transfer of one hydrogen atom from N2H4* to the surface, leaving NH2NH*, on Mo(110) initially covered with 2.3 EtCp groups/nm², cell cross-section 1.75 nm^2 | harmonic transition-state theory on RPBE//rev-vdW-DF2 (remark: any barrier to entering the layer is left out) | log10 of the reactive sticking probability at 300 °C, assuming no blocking by the layer: -11.0
reaction Ru(acac)2(CO)2* → Ru(CH3C(O)CHC(CH2)O)(acac)(CO)2* + H* on Ru(0001) precovered with 7.5 O per nm², 1.59 nm² cell, acac: acetylacetonate | harmonic transition-state theory on rev-vdW-DF2 (remark: this method missed its lab check on clean surfaces' barriers; any barrier to entering the layer is left out; may be too fast, as any rise to the separated fragments isn't counted) | log10 of the reactive sticking probability at 300 °C, assuming no blocking by the layer: 0.0
splitting of surface-bound HI into hydrogen and iodine adatoms on the (111) face of rhodium precovered with 11.9 fluorine atoms per square nanometer, cell cross-section 1.01 nm^2 | harmonic transition-state theory on RPBE//rev-vdW-DF2 (remark: any barrier to entering the layer is left out; no saddle, as the path falls straight to the products) | log10 of the reactive sticking probability at 300 °C, assuming no blocking by the layer: -9.2
the reaction Ir(CH2CHCH2)(CO)3* → Ir(CH2CHCH2)(CO)2* + CO* on Ir(211) precovered with 7.7 NH per nm², 1.82 nm² cell | harmonic transition-state theory on rev-vdW-DF2 (remark: this method missed its lab check on clean surfaces' barriers; may be too fast, as any rise to the separated fragments isn't counted) | log10 of the reactive sticking probability at 300 °C, assuming no blocking by the layer: 0.0